Computed values

C1 Ge1 (R-3m) (at 3 GPa) was studied in GFN1-xTB (tight binding) (remark: doubtful: it relaxed to a cell whose proportions differ from the given one's by over 8%), where its effective mass of electrons equals 0.45 mₑ.